First-principles data

orthorhombic ordered Sn<sub>0.5</sub>Ge<sub>0.5</sub> (Pmma), In<sub>Sn</sub> defect, In doping level: 12.5% by LDA -> density of states N(E) averaged over approximately E<sub>F</sub> ± 0.4 eV 0.173 states/eV per atom
Ag5AuIn2 (C222) by r2SCAN -> density of states N(E) averaged over approximately E<sub>F</sub> ± 0.4 eV 0.273 states/eV per atom
orthorhombic HfTi<sub>2</sub>NbN<sub>4</sub> (Pmm2), v<sub>Ti</sub>[0] defect (site 2 of 2), 32-atom supercell by PBE -> density of states N(E) averaged over approximately E<sub>F</sub> ± 0.4 eV 0.344 states/eV per atom
trigonal Cu<sub>2</sub>FeSSe<sub>2</sub> (P3m1), v<sub>Se</sub>[0] defect (site 2 of 4), 36-atom supercell by PBEsol -> density of states N(E) averaged over approximately E<sub>F</sub> ± 0.4 eV 0.606 states/eV per atom, spin polarization around the Fermi energy -5.86 %, total magnetization of the cell 10.19 Bohr magnetons, largest single-site spin moment (m<sub>max</sub>) 2.581 Bohr magnetons
orthorhombic Ti<sub>2</sub>HfVGe<sub>4</sub>Si<sub>4</sub> (C222) by WC -> density of states N(E) averaged over approximately E<sub>F</sub> ± 0.4 eV 0.321 states/eV per atom
trigonal Ge<sub>3</sub>Si<sub>2</sub>C (P3m1), v<sub>C</sub>[0] defect, 24-atom supercell by LDA -> density of states N(E) averaged over approximately E<sub>F</sub> ± 0.4 eV 0.214 states/eV per atom
hexagonal ordered W<sub>0.125</sub>Mo<sub>0.875</sub>N (P-6m2), B<sub>N</sub> defect (site 4 of 4), B doping level: 3.12% by PBEsol -> density of states N(E) averaged over approximately E<sub>F</sub> ± 0.4 eV 0.382 states/eV per atom
HfGe2 (Cmcm) by PBEsol -> density of states N(E) averaged over approximately E<sub>F</sub> ± 0.4 eV 0.278 states/eV per atom
trigonal NbMoS<sub>3</sub>Se (P3m1), Br<sub>Se</sub> defect, 1 of 4 replaced by LDA -> density of states N(E) averaged over approximately E<sub>F</sub> ± 0.4 eV 0.287 states/eV per atom
hexagonal IrRhCu<sub>6</sub> (P-6m2) by PBE -> density of states N(E) averaged over approximately E<sub>F</sub> ± 0.4 eV 0.808 states/eV per atom
cubic CaTaO<sub>3</sub> (Pm-3m) by PBEsol -> density of states N(E) averaged over approximately E<sub>F</sub> ± 0.4 eV 0.253 states/eV per atom
GeSi7 (R3), neutral Ge interstitial, 32-atom cell by GFN1-xTB (tight binding) -> density of states N(E) averaged over approximately E<sub>F</sub> ± 0.4 eV 0.301 states/eV per atom